Calculated properties

Task: estimate the PBEsol+SOC result for trigonal PdAg3Au3In5 in P3m1, no. 156.
Answer: near-Fermi-level density of states (DOS, window half-width ≈ 0.4 eV) 0.390 states/eV per atom

Task: estimate the DFT-LDA result for trigonal Fe2Si in P-3m1, no. 164 (ferromagnetic order).
Answer: near-Fermi-level density of states (DOS, window half-width ≈ 0.4 eV) 0.753 states/eV per atom, spin polarization ratio near the Fermi energy 9.06 % and largest local magnetic moment (spin contribution) 2.380 μ_B

Q: What does optB88-vdW give for trigonal Al2BN2Sb in P3m1, no. 156?
A: The near-Fermi-level density of states (DOS, window half-width ≈ 0.4 eV) is 0.115 states/eV per atom.

Task: estimate the r2SCAN meta-GGA result for NbCo5 in Cmmm (spins alternating (100) planes).
Answer: near-Fermi-level density of states (DOS, window half-width ≈ 0.4 eV) 1.209 states/eV per atom and largest local magnetic moment (spin contribution) 1.436 μ_B

Q: What does HSE06 hybrid DFT give for tetragonal NbMnNi2 in I4/mmm, no. 139 (spin spiral with a rotation angle of 120°)?
A: The near-Fermi-level density of states (DOS, window half-width ≈ 0.4 eV) is 0.467 states/eV per atom and the largest local magnetic moment (spin contribution) is 3.445 μ_B.

Task: estimate the WC result for orthorhombic Re3MoO12 in Pmmm, no. 47.
Answer: near-Fermi-level density of states (DOS, window half-width ≈ 0.4 eV) 0.190 states/eV per atom

Q: What does TM give for orthorhombic InPtSi in Pnma, no. 62?
A: The near-Fermi-level density of states (DOS, window half-width ≈ 0.4 eV) is 0.307 states/eV per atom.

Q: What does DFT (PBEsol) give for hexagonal TiAuGa in P-6m2, no. 187?
A: The near-Fermi-level density of states (DOS, window half-width ≈ 0.4 eV) is 0.722 states/eV per atom, the G_H is 65.35 GPa, the Hill-averaged Young's modulus is 170.7 GPa, the second-order elastic constant C11 is 270.1 GPa, the second-order elastic constant C12 is 139.8 GPa and the second-order elastic constant C13 is 81.21 GPa.

Task: estimate the DFT (PBEsol) result for orthorhombic MnFe8Pd2Ni in Pmm2, no. 25 (remark: doubtful).
Answer: near-Fermi-level density of states (DOS, window half-width ≈ 0.4 eV) 1.121 states/eV per atom, spin polarization ratio near the Fermi energy -21.48 % and largest local magnetic moment (spin contribution) 2.656 μ_B

Q: What does DFT (PBEsol) give for orthorhombic Pt4NiGa in Cmmm, no. 65 (ferromagnetic order)?
A: The near-Fermi-level density of states (DOS, window half-width ≈ 0.4 eV) is 0.853 states/eV per atom, the spin polarization ratio near the Fermi energy is -10.41 % and the largest local magnetic moment (spin contribution) is 0.388 μ_B.

Q: What does DFT (PBEsol) give for CsUZrTe5 in Pmma (+2.25% shear strain between [001] and [010])?
A: The near-Fermi-level density of states (DOS, window half-width ≈ 0.4 eV) is 0.884 states/eV per atom, the spin polarization ratio near the Fermi energy is 69.18 %, the largest local magnetic moment (spin contribution) is 1.783 μ_B, the E_strained − E_unstrained is 0.527 meV atom⁻¹ and the τ is 0.229 GPa.

Task: estimate the DFT (PBEsol) result for tetragonal LaNi2C4 in I4_1/amd, no. 141 (at the lattice parameters of LaNi2O4).
Answer: near-Fermi-level density of states (DOS, window half-width ≈ 0.4 eV) 0.258 states/eV per atom

Task: estimate the r2SCAN+rVV10 result for AgMoP2S6 in P2/c.
Answer: near-Fermi-level density of states (DOS, window half-width ≈ 0.4 eV) 0.177 states/eV per atom

Q: What does HSE06 hybrid DFT give for hexagonal Ti3C2As in P6_3/mmc, no. 194 (biaxial ε_∥ = -3%, (10-10) plane)?
A: The near-Fermi-level density of states (DOS, window half-width ≈ 0.4 eV) is 0.292 states/eV per atom, the E_strained − E_unstrained is 23.86 meV atom⁻¹ and the average in-plane normal stress (+ tensile, − compressive) is -12.27 GPa.

Task: estimate the TM result for tetragonal NbW2Al in P4/mmm, no. 123 (P4/mmm site ordering, fraction of unlike pairs = 67%).
Answer: near-Fermi-level density of states (DOS, window half-width ≈ 0.4 eV) 0.729 states/eV per atom

Task: estimate the vdW-DF-cx result for monoclinic Ni4AgPdSn8 in C2/m, no. 12 (biaxial ε_∥ = -1%, (001) plane).
Answer: near-Fermi-level density of states (DOS, window half-width ≈ 0.4 eV) 0.364 states/eV per atom

Q: What does HSE06 hybrid DFT give for orthorhombic Ta3Co4Ge2Si2 in Immm, no. 71 (at the lattice parameters of Zr3Co4Ge2Si2)?
A: The near-Fermi-level density of states (DOS, window half-width ≈ 0.4 eV) is 0.334 states/eV per atom.

Q: What does r2SCAN meta-GGA give for monoclinic Ca2PtRhSi2 in P2_1/m, no. 11 ((001) plane strained biaxially by +1.5%, remaining dimensions unchanged)?
A: The near-Fermi-level density of states (DOS, window half-width ≈ 0.4 eV) is 0.547 states/eV per atom, the E_strained − E_unstrained is 4.206 meV atom⁻¹ and the average in-plane normal stress (+ tensile, − compressive) is 2.163 GPa.

Task: estimate the HSEsol result for tetragonal V2TaIr9 in P4/mmm, no. 123.
Answer: near-Fermi-level density of states (DOS, window half-width ≈ 0.4 eV) 0.322 states/eV per atom

Task: estimate the HSE06 hybrid DFT result for monoclinic TaNb2Mo8 in C2/m, no. 12 (biaxial ε_∥ = +2%, (001) plane).
Answer: near-Fermi-level density of states (DOS, window half-width ≈ 0.4 eV) 0.412 states/eV per atom, E_strained − E_unstrained 14.19 meV atom⁻¹ and average in-plane normal stress (+ tensile, − compressive) 7.232 GPa

Q: What does r2SCAN meta-GGA give for orthorhombic Pb2CdSnTe4 in F222, no. 22?
A: The near-Fermi-level density of states (DOS, window half-width ≈ 0.4 eV) is 0.060 states/eV per atom and the total-energy difference E − E(ordered I4/mmm) is -9.137 meV atom⁻¹.

Q: What does HSE06 hybrid DFT give for orthorhombic SrNdPd2As2 in Imm2, no. 44?
A: The near-Fermi-level density of states (DOS, window half-width ≈ 0.4 eV) is 0.236 states/eV per atom, the spin polarization ratio near the Fermi energy is 1.87 % and the largest local magnetic moment (spin contribution) is 3.041 μ_B.

Q: What does r2SCAN meta-GGA give for trigonal ordered Sn0.5Ge0.4375Si0.0625 in P3m1, no. 156?
A: The near-Fermi-level density of states (DOS, window half-width ≈ 0.4 eV) is 0.115 states/eV per atom.

Task: estimate the HSE06 hybrid DFT result for orthorhombic FeRuZn6 in Cmcm, no. 63 ([010]–[001] shear strain: +0.75%).
Answer: near-Fermi-level density of states (DOS, window half-width ≈ 0.4 eV) 0.159 states/eV per atom and largest local magnetic moment (spin contribution) 2.761 μ_B